Calculated properties

Formula & Space group & System & Theory & Remark & Result \\
\hline
bare hexagonal La2O3(0001) & - & reaction La* + BF3(g) → [1 B in La's place]* + LaF3(g) at a top La atom (originally bonded to 6 O), 1.20 nm² cell & HSE06-D3(BJ)//r2SCAN+rVV10 & not checked against measurements & ΔE of the conversion reaction 1.80 eV \\
Sb-substituted 2H-MoS$_2$ (P63/mmc, 1% of S replaced, N_Sb = 3.7×10²⁰ cm⁻³) & - & neutral dopants periodically arranged in the layered bulk, cell fixed to the undoped r2SCAN+rVV10 one, spin-orbit interaction omitted & TASK on r2SCAN+rVV10 geometries & not checked against measurements & energy of the conduction valley at K relative to the valley between Γ and K (undoped host) -0.072 eV; change on doping in the energy of the conduction valley at K relative to the valley between Γ and K 0.024 eV \\
4H-silicon carbide & P6$_3$mc & Ge–Si defect pair (Ge$_\text{Si}$–Si$_\text{C}$), hexagonal Si site plus cubic (k) C site, M(q = +1) = 1 μ_B, M(q = 0) = 0 μ_B & HSE06 & the same atoms are lower as another defect; such barriers missed their lab check, and real ones can be far lower & ΔE$_b$ for hole capture, q = 0 (classical, from potential energy curves along the configuration coordinate) 0.00 eV; Marcus-theory energy barrier to hole capture, initial charge 0 0.00 eV \\
Si2H6 adsorbed on Mo(110) precovered with 5.3 I per nm² & - & 1.12 nm² cell & optB88-vdW//rev-vdW-DF2 & the same calculation in rev-vdW-DF2 missed its lab check on clean surfaces; an adsorbed state may be short-lived; only a state on top of the layer, and a chemisorbed one may have been missed; it may split as it lands & adsorption energy, with more negative values meaning stronger binding -0.39 eV \\
the reactant complex of the gas-phase reaction HfCp2Cl2 + Si(NH2)4 → Hf(NHSi(NH2)3)Cp2Cl + HCl & - & singlet; second reactant: a molecular model of an amino group; surface modeled: silicon nitride & ωB97X-D3(BJ) & - & H–Cl distance (bond formed in the reaction) 2.47 Å; Mayer bond order of the new H–Cl bond made by the reaction 0.02 \\
gas-phase dissociation YCp2(SiH3)⁺ (rearranged) → YCp2⁺ + SiH3 & - & - & ωB97M-V//ωB97X-D3(BJ) & not checked against measurements & dissociation energy at 0 K 0.58 eV \\
Mn_5 on TiN(111):O, with O in all sites of the next N layer & - & lowest total energy among the structures sampled, no cluster-surface reaction & r2SCAN+rVV10 & this method missed its lab check; an idealized termination & E$_b$/n relative to isolated adatoms (positive = attractive) -0.06 eV; ΔE for detaching one adatom to infinite separation on the surface -0.25 eV; energy released per atom on forming the adsorbed cluster from free gas-phase atoms (positive if exothermic) 2.66 eV; fragmentation energy, N → 3 + 2 atoms, both fragments adsorbed -0.21 eV \\
adsorbate-free Ru(0001) & - & band of the antisymmetric deformation of CH3 bonded to three Ru (2 modes per cell) at the reacting site after the step NMe2* → NMe* + CH3* (earlier: NMe2 is adsorbed alone), 1.0 nm² supercell & rev-vdW-DF2 & not checked against measurements; the product may have lower forms & infrared intensity per cell for polarization perpendicular to the surface 0.0 km/mol \\
amorphous phase of In-Ga-Zn-O with 2:1:3 cation stoichiometry & - & O atom (bonded to 1 In and 3 Zn; 3.35 Å from the defect) at an O vacancy with one H 3.6 Å away (charge -1; as H on metal; the missing O was bonded to 1 In, 2 Ga and 1 Zn; the metals nearest to the vacant site are Ga at 1.3 Å, In at 1.7 Å, Zn at 2.7 Å, Ga at 3.1 Å and Zn at 3.3 Å) & r2SCAN & not checked against measurements; a learned potential made the glass; metals trap two of the electrons, and in HSE06 such forms are almost never as stable as charge +1; without the cell's charged background, about 0.2 eV higher per unit of positive charge; with the core hole its sign may differ & ΔE$_B$(O 1s, initial state) with respect to the pristine-film O average -0.07 eV; O 1s BE shift (initial state only, same atom, defective minus pristine) 0.38 eV \\
diamond cubic Si & Fd-3m & Au on Si's site next to Se on Si's site, charge +1, spin 1, about C3v symmetry, nucleus: Si with 4 Si at 2.34 to 2.36 Å, 3.86 Å from the atom with the most spin, mean of 6 alike & HSE06 & the ground state is unsure; the isotropic part lacks core polarization & ²⁹Si A-tensor principal component of least magnitude -5.01 MHz; ²⁹Si hyperfine parameter A$_2$ (principal values ordered by magnitude) -5.38 MHz; silicon-29 hyperfine interaction along the principal axis of strongest coupling -11.7 MHz \\
the first intermediate in the aqueous cleavage of the Si-O bond of Si(CH3)2(OH)-OSi(OH)3 (a cluster model of a low-k organosilicate) by H2PO4⁻ & - & 3 further explicit waters, etchant at 1 mol/L, associative path; at this point: adduct & ωB97M-V/SMD//B3LYP-D4 & - & WBI of the Si–O bond to the leaving group 0.54; central Si atomic charge (IAO) 1.67 e; q$_{IAO}$(leaving O) -1.04 e \\
amorphous SiO2 with 4.1 OH per nm² & - & reaction O-H* + O-Sn(OMe)3* → (O)2Sn(OMe)2* + MeOH (later ligand exchange; following O-H* + Sn(OMe)4 → O-Sn(OMe)3* + MeOH; the grafted Sn is bonded to one O and one OH of the surface), 1.45 nm² cell & transition-state theory on HSE06-D3(BJ)//r2SCAN+rVV10 & r2SCAN+rVV10 missed its lab check on barriers; one patch of a glass that a learned potential made; the products lie above the transition state & log₁₀(k/s⁻¹) for barrier crossing at 100 °C 5.7; log₁₀(k/s⁻¹) for barrier crossing at 200 °C 7.2; log₁₀(k/s⁻¹) for barrier crossing at 300 °C 8.1; log₁₀(k/s⁻¹) for barrier crossing at 400 °C 8.8 \\
Zn_5 cluster on monolayer MoTe$_2$ & - & lowest in energy among the heaped or upright isomers & r2SCAN+rVV10 & - & shortest Zn-Zn distance in the cluster 2.55 Å; minimum distance to surface Te atoms 3.18 Å; net Bader charge of the cluster 0.16 e; cluster-projected net spin moment, Hirshfeld scheme 0.0 μ_B; adhesion energy of the cluster to the support, without cluster relaxation energy (positive = attractive) 0.93 eV \\
thermal ALD of Mo2N on Mo/N-terminated β-Mo2N(001) from MoBr4, then (CH3)3CNH2 & - & doses: 10 Pa for 2 s then 100 Pa for 10 s, with 5 s purges & a mean-field microkinetic model on optB88-vdW//rev-vdW-DF2 (worse than guessing on published processes) & this model missed its lab check; the model lacks some of a nitride's states, so a lack of growth may be false; growth from the precursor alone may be false; no growth of Mo2N, with solid MoBr2 favoured; that may be false, as this functional puts deposition too far uphill & net Mo growth per cycle at 100 °C 0.00 atoms/nm²; net N growth per cycle at 100 °C 0.00 atoms/nm²; net Mo growth per cycle at 200 °C 0.00 atoms/nm²; net N growth per cycle at 200 °C 0.00 atoms/nm² \\
hydroxylated α-Al$_2$O$_3$(0001) surface with 15.3 bridging OH groups per nm² & - & O atom (in AlHO; bonded to H and Al) of the adsorbed product of the step (O)2AlCl* + H2O → (O)2Al(OH)* + HCl (earlier: AlCl3 monomer binds at O-H and loses Cl as HCl, then the grafted group loses Cl as HCl to another O-H), coverage = 0.73/nm2 & r2SCAN ΔSCF on r2SCAN+rVV10 geometries & not checked against measurements; the product may have lower forms & O 1s binding energy shift relative to O bonded to 2 H in gas-phase H$_2$O -4.42 eV; O 1s CLS in the initial-state approximation, relative to O bonded to 2 H in an isolated H$_2$O molecule -2.38 eV; final-state contribution to the O 1s core-level shift relative to O bonded to 2 H in gas-phase H$_2$O -2.04 eV \\
gaseous CF3SO3H & - & name: trifluoromethanesulfonic acid & binary-encounter-Bethe (BEB) theory on G0W0 levels//ωB97X-D3(BJ) & not checked against measurements & Maxwellian electron-impact ionization rate coefficient at T$_e$ = 2 eV 4.5e-17 m³/s; Maxwellian electron-impact ionization rate coefficient at T$_e$ = 3 eV 6.5e-16 m³/s; Maxwellian electron-impact ionization rate coefficient at T$_e$ = 5 eV 6.7e-15 m³/s; Maxwellian electron-impact ionization rate coefficient at T$_e$ = 10 eV 5.1e-14 m³/s \\
bare β-Si3N4(0001) & - & reaction AlMe3 → AlMe2* + Me* (dissociative adsorption), 1.50 nm² surface cell & r2SCAN+rVV10 & this method missed its lab check on barriers; no saddle was found; the barrier from the intact adsorbed state is unknown & forward activation energy E$_a$ (from the initial state) 0.00 eV \\
SiCl$_3$F* dissociation to SiCl$_2$F* and Cl* on C54-phase TiSi$_2$(131) with mixed Si/Ti termination (indexed with a < b < c) & - & - & RPBE//rev-vdW-DF2 & the reactant is unbound in this method, so this means little & activation energy (E$_a$) relative to the adsorbed reactant state 0.28 eV \\
zinc-blende ZnS & F-43m & Ge on Zn's site, net spin 1 μB at charge +1 and 0 μB at charge 0 & HISS & - & ΔQ in the one-dimensional configuration coordinate diagram (+1/0) 2.31 amu^½ Å; maximum displacement of any atom between the q = +1 and q = 0 geometries 0.17 Å \\
non-crystalline HfO$_2$ on top of a single MoS$_2$ monolayer & - & added Cl atom (bonded to 3 Mo at 2.45 to 2.46 Å; 1.5 Å into the monolayer MoS2 from the interface) at Cl on S's site with added H (charge +2; 0.6 Å into the monolayer MoS2 from the interface) in a stack & PBEsol ΔSCF on HSE06+D3(BJ) geometries & atoms' shifts narrowly missed their lab check; one small model of the interface & Cl 2p3/2 binding energy referenced to the valence band maximum of monolayer MoS$_2$, single-line calibrated 199.71 eV \\
β-PbF2(111) & - & reaction Pb* + 2 F* + 2 C2H6(g) → Pb vacancy + Pb(C2H5)2(g) + 2 HF(g) at a top Pb atom (originally bonded to 7 F), 1.35 nm² cell & r2SCAN+rVV10 & this method missed its lab check on which materials etch; may include a rearrangement of the surface; the vacancy's form may be peculiar to r2SCAN+rVV10 & overall reaction energy per removed atom 6.05 eV \\
surface reaction Ta(CH$_3$)$_3$Cl$_2$(a) → Ta(CH$_2$)(CH$_3$)$_2$Cl$_2$(a) + H(a) on the Si termination of TaSi$_2$(10-12) in the presence of 11.8 preadsorbed Si atoms per nm² & - & 1.53 nm² surface supercell & rev-vdW-DF2 & this method missed its lab check on clean surfaces' barriers; the surface itself rearranges; only an estimate, as no saddle converged & activation energy (E$_a$) relative to the adsorbed reactant state 1.35 eV; transition-state energy relative to the gas-phase reactant 0.61 eV; E$_{TS}$(covered) − E$_{TS}$(clean), both relative to the gas phase 1.33 eV \\
SiF3 adsorbed on Ru/Si-terminated CsCl-type RuSi(110) precovered with 12.3 F per nm² & - & 0.97 nm² cell & optB88-vdW//rev-vdW-DF2 & the same calculation in rev-vdW-DF2 missed its lab check on clean surfaces; the surface itself rearranges; the layer rearranges into a lower form than its reference; an adsorbed state may be short-lived; the layer has a lower arrangement that the search missed; may include a further rebuilding of the surface & energy of formation from HF(g), SiH$_4$(g) and H$_2$(g) -3.99 eV \\
acid hydrolysis of the Si–O bond in the SiO$_2$ cluster model Si(OSiH$_3$)(OH)$_2$-OSiH$_3$ by aqueous H$_3$O⁺ & - & 1 extra explicit H2O, etchant concentration 1 mol/L, stepwise via adduct & PBE0-D3(BJ)/SMD//B3LYP-D4 & this method missed its lab check; with so few waters the separated reactants lie too high, so the etchant seems too reactive & reactant-complex free energy at 25 °C, referenced to the free reactants 20.9 kJ mol⁻¹; Gibbs free energy change for forming the intermediate adduct from the separated reactants at 25 °C 79.9 kJ mol⁻¹; G$_{rel}$ of transition state 2 (H transfer and Si–O bond rupture, 25 °C, zero at the isolated reactants) 81.9 kJ mol⁻¹; relative Gibbs energy of the post-reaction complex (25 °C, separated reactants as zero) 46.7 kJ mol⁻¹ \\
o-hafnia & Pca2$_1$ & C substituting for O, charge -2, at a 4-fold site of O, C1 symmetry, local vibrational mode: the only one & HSE06 at r2SCAN's lattice & its lab check passed, but had no case like this & mode frequency (harmonic) 870 cm⁻¹ \\
amorphous In-Ga-Zn oxide (In:Ga:Zn = 3:2:1) & - & O atom (bonded to 2 In and 2 Zn; 3.87 Å from the defect) at an O vacancy (charge +2; the missing O was bonded to 1 In, 1 Ga and 1 Zn; nearest metals In at 2.2 Å, Ga at 2.5 Å, Zn at 2.7 Å, Zn at 2.7 Å and In at 3.5 Å) & HSE06 on r2SCAN geometries & such values missed their lab check; a learned potential made the glass & ¹⁷O NMR quadrupolar coupling parameter C_Q -3.32 MHz \\
amorphous In-Ga oxide (In:Ga = 3:1) & - & In atom (bonded to 5 O; 3.48 Å from the defect) at interstitial H (charge -1; as H on metal; nearest metals In at 1.8 Å, In at 2.1 Å, In at 2.8 Å, In at 2.9 Å and In at 3.5 Å) & r2SCAN & such values missed their lab check, which had only other elements; a learned potential made the glass; usually not the lowest form at this charge & ¹¹⁵In quadrupolar coupling constant C_Q 264 MHz; electric-field-gradient (EFG) asymmetry η 0.06 \\
β-gallium(III) oxide & C2/m & Al–Al defect pair (Al$_\text{Ga}$–Al$_\text{Ga}$), charge 0, on the Ga site with 6 O at 1.94 to 2.08 Å, atom: Al with 6 O at 1.88 to 2.01 Å, part of the defect & r2SCAN & - & ground-state Bader charge of Al 2.53 e \\
interstitial H in amorphous In2O3 (in cells of 150 atoms) & - & Fermi level at the conduction band minimum, against ½H2 & HISS & a learned potential made the glass; not checked against measurements & spread (σ) between samples of the formation energy at the lowest-energy site, charge state +1 0.13 eV; sample-to-sample standard deviation of the defect formation energy at the lowest-energy site (q = -1, only hydride configurations counted at q = -1) 0.26 eV \\
amorphous phase of In-Ga-Zn-O with 5:1:6 cation stoichiometry & - & O atom (neighbours In at 2.09 Å (which has 5 O), Zn at 2.15 Å (4 O), Zn at 2.16 Å (5 O), In at 2.26 Å (6 O)), quenched structure 5, no defects, broadening of 1 eV, energy axis shifted so the ZnO peak matches experiment & LAK with a full core hole on r2SCAN geometries & not checked against measurements; a learned potential made the glass & O K-edge absorption intensity at the top of peak 1 of 4 (as a cross section) 0.98 Mb; σ$_{peak}$ (O K-edge, 2nd of 4 peaks) 0.68 Mb; peak absorption cross section σ$_{peak}$ at the oxygen K edge (3rd peak out of 4) 0.63 Mb; O K-edge XAS peak cross-section (peak 4 of 4) 0.42 Mb \\
HF-mediated scission of the Si–O bond of Si(CH$_2$OH)(OH)$_2$-OSiH$_3$, a cluster model of a low-κ film or a silane monolayer, in water & - & 1 M etchant, 3 more waters treated explicitly, associative channel & ωB97M-V/C-PCM//B3LYP-D4 & this method missed its lab check & relative Gibbs energy of the post-reaction complex (25 °C, separated reactants as zero) 11.0 kJ mol⁻¹ \\
amorphous InZnO_x (In/Zn = 5/1) & - & O atom (bonded to 4 In; 3.88 Å from the defect) at an O vacancy holding two H (charge 0; as two H on metals; the missing O was bonded to 3 In; nearest metals In at 1.8 Å, In at 2.2 Å, In at 2.3 Å, In at 3.1 Å and In at 3.3 Å) & r2SCAN & not checked against measurements; a learned potential made the glass; includes a lasting rearrangement of the glass; with the core hole its sign may differ & ΔE$_B$(O 1s, initial state) with respect to the pristine-film O average 0.47 eV; O 1s BE shift (initial state only, same atom, defective minus pristine) 0.07 eV \\